hexagonal Ti4BiN2S [P-6m2, #187], (11-20)-oriented surface, 6.4 Å thin film / GGA-PBEsol / work function Φ: 3.77 eV